{"compound": "Rb2SiS3", "space_group": "C2/m", "method": "HSE06", "calculated E_g^dir [eV]": 4.00, "bandgap calculated with spin–orbit coupling (SOC) [eV]": 3.92}
{"compound": "MnZn2Ga", "space_group": "P4/mmm", "method": "r2SCAN", "modulus of elasticity in shear [GPa]": 56, "elastic modulus [GPa]": 138}
{"compound": "CdAg2GeTe3Se", "space_group": "Cm", "method": "r2SCAN", "modulus of elasticity in shear [GPa]": 14, "elastic modulus [GPa]": 38}
{"compound": "Mg3HgS4", "space_group": "P-43m", "method": "HSE06", "average volume per atom [Å3/atom]": 23.4}
{"compound": "antiperovskite Fe3RhN", "space_group": "Pm-3m", "system": "(111) surface", "method": "r2SCAN", "specific surface energy [J/m2]": 2.09}
{"compound": "CaSb2Te4", "space_group": "R-3m", "system": "neutral missing Te atom", "method": "r2SCAN+rVV10", "change in total cell magnetization due to one vacancy [μ_B]": 0.00}
{"compound": "Pd7Ca3B2", "space_group": "R-3m", "system": "(10-14) face", "method": "r2SCAN", "WF [eV]": 3.35}
{"compound": "Sn8Pd40IrY7", "space_group": "I4/mmm", "method": "r2SCAN", "calculated energy band gap [eV]": 0.00}
{"compound": "HfMoN2", "space_group": "Pnma", "system": "(103) surface", "method": "r2SCAN", "WF [eV]": 3.84}
{"compound": "MnBa2Ge2O7", "space_group": "P-42_1m", "system": "(001) face", "method": "r2SCAN", "specific surface energy [J/m2]": 0.88}
{"compound": "MnAsS3", "space_group": "C2/m", "method": "r2SCAN+rVV10", "net spin moment [μB per atom]": 0.00}
{"compound": "SnHgMgSe4", "space_group": "I-4", "method": "r2SCAN+rVV10", "average volume per atom [Å3/atom]": 27.7}
{"compound": "lithium zinc phosphide", "space_group": "F-43m", "method": "r2SCAN", "r2SCAN electronic dielectric constant": 8.75}
{"compound": "Ni8Ge", "space_group": "I4/mmm", "method": "r2SCAN", "formation energy E_f of the most favorable swap defect between two different elements [eV]": 0.00}
{"compound": "PdV6Ge", "space_group": "Pm-3", "method": "r2SCAN", "crystallographic density D_x [g/cm^3]": 7.33, "energy above the convex hull of competing phases [meV per atom]": 28, "cohesive energy [eV/atom]": 4.75, "Fermi-level density of states [per eV per atom]": 1.15}
{"compound": "Mn15Ca8NaSb16", "space_group": "Cm", "method": "r2SCAN+rVV10", "modulus of elasticity in shear [GPa]": 24, "elastic modulus [GPa]": 61}
{"compound": "D019 Mn3Ga", "space_group": "P63/mmc", "system": "(10-10) surface", "method": "r2SCAN", "non-dissociative H2O adsorption energy with the r2SCAN functional [eV]": -0.60}
{"compound": "Ge3F8", "space_group": "P2_1/c", "method": "r2SCAN+rVV10", "modulus of elasticity in shear [GPa]": 19, "elastic modulus [GPa]": 47}
{"compound": "Ni4Fe", "space_group": "I4/m", "method": "r2SCAN", "maximum magnetic moment on an individual atom [μ_B]": 3.09, "saturation magnetization [T]": 1.27, "absolute value of the spin polarization at E_F [%]": 72, "energy gain of the FM state over the most stable alternative spin configuration [meV per magnetic atom]": 70, "observed": "Ni4Fe (cubic, Fm-3m): saturation magnetisation 1 T (298 K)"}
{"compound": "FeZr2Ge2", "space_group": "C2/m", "method": "r2SCAN", "modulus of elasticity in shear [GPa]": 80, "elastic modulus [GPa]": 200}
{"compound": "Ga2SeS2", "space_group": "I4_1md", "method": "an optimally tuned hybrid (PBE-based, with a spin-orbit correction)", "offset of the lowest direct gap above the band gap, calculated with the optimally tuned hybrid [eV]": 0.00}
{"compound": "La4N3S", "space_group": "R-3m", "method": "HSE06", "average volume per atom [Å3/atom]": 20.0}
{"compound": "MoW", "space_group": "Cmmm", "method": "PBEsol", "average volume per atom [Å3/atom]": 15.5}
{"compound": "IrCa2K2O6", "space_group": "C2/m", "method": "r2SCAN", "calculated energy band gap [eV]": 1.21}
{"compound": "Ti3HfBa4O12", "space_group": "I4mm", "method": "HSE06", "average volume per atom [Å3/atom]": 13.2}
{"compound": "TaVC", "space_group": "P2/m", "system": "(100) surface", "method": "r2SCAN", "WF [eV]": 4.81}
{"compound": "ZrCa6S8", "space_group": "Fm-3m", "method": "r2SCAN", "crystallographic density D_x [g/cm^3]": 2.71, "energy above the convex hull of competing phases [meV per atom]": -6, "cohesive energy [eV/atom]": 5.12}
{"compound": "PtPd2Nb", "space_group": "Pmmn", "method": "r2SCAN", "calculated energy band gap [eV]": 0.00}
{"compound": "InPd2Ce", "space_group": "P6_3/mmc", "system": "(11-20) face", "method": "RPBE", "remark": "on (11−20), next to Ce and Pd", "RPBE activation energy for N2 dissociation from the gas phase [eV]": 1.33, "ΔE‡(N2* dissociation, RPBE) [eV]": 1.42, "E_TS for N2 dissociation in RPBE [eV]": 1.332}
{"compound": "Tc3LiAs2", "space_group": "C2/m", "method": "r2SCAN", "E_surf for the lowest-energy termination of the most easily formed face [J/m2]": 0.29}
{"compound": "SnRhEr", "space_group": "P-62m", "system": "(0001) face, sites: 1", "method": "RPA, on RPBE's structures", "E_ads(H) from the RPA [eV]": -0.61, "RPA adsorption energy of CO [eV]": -1.95, "adsorption energy difference (H minus CO) in the random phase approximation [eV]": 1.33}
{"compound": "Hf7Sn8TcF48", "space_group": "Fm-3m", "method": "r2SCAN0", "enthalpy of formation [eV/atom]": -3.34}